Calculated properties

Within r²SCAN, trigonal rubidium copper selenide (RbCu3Se2) (No. 164) is found to have a lattice thermal conductivity along a at 300 K by the Boltzmann equation in r2SCAN of 1.13 W/(m K), a lattice thermal conductivity along b at 300 K by the Boltzmann equation in r2SCAN of 1.13 W/(m K), a lattice thermal conductivity along c at 300 K by the Boltzmann equation in r2SCAN of 0.81 W/(m K), a free path beyond which half of the heat is carried at 300 K by the Boltzmann equation in r2SCAN of 6.5 nm, a mean lattice thermal conductivity with one isotope of each element at 300 K by the Boltzmann equation in r2SCAN of 1.03 W/(m K) and a share of the heat-carrying phonons' scattering that is by four-phonon collisions at 300 K by the Boltzmann equation in r2SCAN of 17.8 %.
Within r²SCAN, wurtzite CdO is found to have a lattice thermal conductivity along a at 300 K by the Boltzmann equation in r2SCAN of 11.97 W/(m K), a lattice thermal conductivity along b at 300 K by the Boltzmann equation in r2SCAN of 11.97 W/(m K), a lattice thermal conductivity along c at 300 K by the Boltzmann equation in r2SCAN of 17.42 W/(m K), a free path beyond which half of the heat is carried at 300 K by the Boltzmann equation in r2SCAN of 23.9 nm, a mean lattice thermal conductivity with one isotope of each element at 300 K by the Boltzmann equation in r2SCAN of 14.17 W/(m K) and a share of the heat-carrying phonons' scattering that is by four-phonon collisions at 300 K by the Boltzmann equation in r2SCAN of 17.0 %.
orthorhombic barium thorium selenide (Ba2ThSe4) (No. 55) was studied in r2SCAN+rVV10, where its lattice thermal conductivity along a at 300 K by the Boltzmann equation in r2SCAN equals 2.09 W/(m K), its lattice thermal conductivity along b at 300 K by the Boltzmann equation in r2SCAN equals 1.77 W/(m K), its lattice thermal conductivity along c at 300 K by the Boltzmann equation in r2SCAN equals 3.30 W/(m K), its free path beyond which half of the heat is carried at 300 K by the Boltzmann equation in r2SCAN equals 23.2 nm, its mean lattice thermal conductivity with one isotope of each element at 300 K by the Boltzmann equation in r2SCAN equals 2.42 W/(m K) and its share of the heat-carrying phonons' scattering that is by four-phonon collisions at 300 K by the Boltzmann equation in r2SCAN equals 7.7 %.
monoclinic O5SiTm2 (No. 14) was studied in r²SCAN, where its lattice thermal conductivity along a at 300 K by the Boltzmann equation in r2SCAN equals 2.55 W/(m K), its lattice thermal conductivity along b at 300 K by the Boltzmann equation in r2SCAN equals 4.07 W/(m K), its lattice thermal conductivity along c at 300 K by the Boltzmann equation in r2SCAN equals 4.42 W/(m K), its free path beyond which half of the heat is carried at 300 K by the Boltzmann equation in r2SCAN equals 37.0 nm, its mean lattice thermal conductivity with one isotope of each element at 300 K by the Boltzmann equation in r2SCAN equals 3.58 W/(m K) and its share of the heat-carrying phonons' scattering that is by four-phonon collisions at 300 K by the Boltzmann equation in r2SCAN equals 6.5 %.
Within r²SCAN, monoclinic strontium calcium oxide (Sr5CaO6) (No. 12) is found to have a lattice thermal conductivity along a at 300 K by the Boltzmann equation in r2SCAN of 6.83 W/(m K), a lattice thermal conductivity along b at 300 K by the Boltzmann equation in r2SCAN of 6.72 W/(m K), a lattice thermal conductivity along c at 300 K by the Boltzmann equation in r2SCAN of 6.60 W/(m K), a free path beyond which half of the heat is carried at 300 K by the Boltzmann equation in r2SCAN of 59.0 nm, a mean lattice thermal conductivity with one isotope of each element at 300 K by the Boltzmann equation in r2SCAN of 6.63 W/(m K) and a share of the heat-carrying phonons' scattering that is by four-phonon collisions at 300 K by the Boltzmann equation in r2SCAN of 7.7 %.
Within r2SCAN+rVV10, orthorhombic zirconium tin telluride (ZrSnTe4) (No. 36) is found to have a lattice thermal conductivity along a at 300 K by the Boltzmann equation in r2SCAN of 5.95 W/(m K), a lattice thermal conductivity along b at 300 K by the Boltzmann equation in r2SCAN of 0.83 W/(m K), a lattice thermal conductivity along c at 300 K by the Boltzmann equation in r2SCAN of 2.00 W/(m K), a free path beyond which half of the heat is carried at 300 K by the Boltzmann equation in r2SCAN of 45.5 nm, a mean lattice thermal conductivity with one isotope of each element at 300 K by the Boltzmann equation in r2SCAN of 2.96 W/(m K) and a share of the heat-carrying phonons' scattering that is by four-phonon collisions at 300 K by the Boltzmann equation in r2SCAN of 5.0 %.
Within r²SCAN, trigonal barium tantalum oxide (BaTa2O6) (No. 162) is found to have a lattice thermal conductivity along a at 300 K by the Boltzmann equation in r2SCAN of 3.91 W/(m K), a lattice thermal conductivity along b at 300 K by the Boltzmann equation in r2SCAN of 3.91 W/(m K), a lattice thermal conductivity along c at 300 K by the Boltzmann equation in r2SCAN of 1.84 W/(m K), a free path beyond which half of the heat is carried at 300 K by the Boltzmann equation in r2SCAN of 12.8 nm, a mean lattice thermal conductivity with one isotope of each element at 300 K by the Boltzmann equation in r2SCAN of 3.22 W/(m K) and a share of the heat-carrying phonons' scattering that is by four-phonon collisions at 300 K by the Boltzmann equation in r2SCAN of 15.7 %.
Within r²SCAN, orthorhombic magnesium cadmium selenide (MgCd2Se3) (No. 44) is found to have a lattice thermal conductivity along a at 300 K by the Boltzmann equation in r2SCAN of 6.14 W/(m K), a lattice thermal conductivity along b at 300 K by the Boltzmann equation in r2SCAN of 4.74 W/(m K), a lattice thermal conductivity along c at 300 K by the Boltzmann equation in r2SCAN of 5.62 W/(m K), a free path beyond which half of the heat is carried at 300 K by the Boltzmann equation in r2SCAN of 135.4 nm, a mean lattice thermal conductivity with one isotope of each element at 300 K by the Boltzmann equation in r2SCAN of 5.61 W/(m K) and a share of the heat-carrying phonons' scattering that is by four-phonon collisions at 300 K by the Boltzmann equation in r2SCAN of 18.8 %.
Cu2Ga2SeS3 (C2) was studied in r²SCAN, where its lattice thermal conductivity along a at 300 K by the Boltzmann equation in r2SCAN equals 9.60 W/(m K), its lattice thermal conductivity along b at 300 K by the Boltzmann equation in r2SCAN equals 8.29 W/(m K), its lattice thermal conductivity along c at 300 K by the Boltzmann equation in r2SCAN equals 9.76 W/(m K), its free path beyond which half of the heat is carried at 300 K by the Boltzmann equation in r2SCAN equals 193.1 nm, its mean lattice thermal conductivity with one isotope of each element at 300 K by the Boltzmann equation in r2SCAN equals 9.38 W/(m K) and its share of the heat-carrying phonons' scattering that is by four-phonon collisions at 300 K by the Boltzmann equation in r2SCAN equals 11.9 %.
orthorhombic yttrium ruthenium oxide (Y3RuO7) (No. 20) was studied in r²SCAN (remark: without scattering by spins), where its lattice thermal conductivity along a at 300 K by the Boltzmann equation in r2SCAN equals 1.70 W/(m K), its lattice thermal conductivity along b at 300 K by the Boltzmann equation in r2SCAN equals 1.78 W/(m K), its lattice thermal conductivity along c at 300 K by the Boltzmann equation in r2SCAN equals 3.03 W/(m K), its mean lattice thermal conductivity with one isotope of each element at 300 K by the Boltzmann equation in r2SCAN equals 2.17 W/(m K) and its lattice thermal conductivity in its best direction at 300 K by the Boltzmann equation in r2SCAN equals 3.03 W/(m K).
Within r²SCAN, trigonal GdO6SbTi (No. 149) (remark: without scattering by spins) is found to have a lattice thermal conductivity along a at 300 K by the Boltzmann equation in r2SCAN of 7.46 W/(m K), a lattice thermal conductivity along b at 300 K by the Boltzmann equation in r2SCAN of 7.46 W/(m K), a lattice thermal conductivity along c at 300 K by the Boltzmann equation in r2SCAN of 6.06 W/(m K), a mean lattice thermal conductivity with one isotope of each element at 300 K by the Boltzmann equation in r2SCAN of 7.04 W/(m K) and a lattice thermal conductivity in its best direction at 300 K by the Boltzmann equation in r2SCAN of 7.46 W/(m K).
Within r²SCAN, tetragonal In2PSb (No. 122) is found to have a lattice thermal conductivity along a at 300 K by the Boltzmann equation in r2SCAN of 14.10 W/(m K), a lattice thermal conductivity along b at 300 K by the Boltzmann equation in r2SCAN of 14.10 W/(m K), a lattice thermal conductivity along c at 300 K by the Boltzmann equation in r2SCAN of 13.51 W/(m K), a free path beyond which half of the heat is carried at 300 K by the Boltzmann equation in r2SCAN of 394.4 nm, a mean lattice thermal conductivity with one isotope of each element at 300 K by the Boltzmann equation in r2SCAN of 13.95 W/(m K) and a share of the heat-carrying phonons' scattering that is by four-phonon collisions at 300 K by the Boltzmann equation in r2SCAN of 14.6 %.